Simulation summary

Task: estimate the r²SCAN result for the In_{Ga} defect (site 4 of 7) in ordered Ga₀.₈₇₅Al₀.₁₂₅P₀.₂₅As₀.₇₅ (space group R3m) (1 in 21).
Answer: unit cell dimension a 3.983 angstrom, lattice parameter c 78.04 angstrom, mean distance between the dopant and its 4 nearest neighbours 2.563 angstrom and lattice volume change on a per-atom basis 0.984 %